DFT results

Within PBEsol on rescaled r²SCAN geometries, a free-standing 1.7 nm diameter [100] nanowire of TaP (I41md) (48 atoms per repeat, as Ta24P24, in a competing spin state with moments of up to 0.3 μB that sum to 0.74 μB) is found to have a relative energy per cell of 48 atoms (reference spin state: largest moment 0.26 μB, sum of moments 0.45 μB) of 0.009 eV.